DFT results

Calculations on a tin dopant on a magnesium site in Cu₂MgSc [Fm-3m] (1 in every 8 substituted) with r2SCAN yield a lattice constant a of 6.349 Å, a mean distance from the doped site to its 8 nearest neighbours of 2.784 Å and a change in volume per atom of 0.042 %.
With r2SCAN, we obtain for GaInO₂(10-10) [R-3m] (film thickness 5.2 Å) a work function of 5.61 eV.
Calculations on Ag₂Al₈Cu₃(110) [Cmmm] (film thickness 20.5 Å) with HSEsol yield a density of states within about 0.2 eV of the Fermi level of 0.229 states/eV per atom.
Calculations on a nitrogen dopant on an oxygen site in Ba₂MoO₆Ti [I4/mmm] (1 in every 18 substituted) with r²SCAN+rVV10 yield a density of states within about 0.4 eV of the Fermi level of 0.316 states/eV per atom.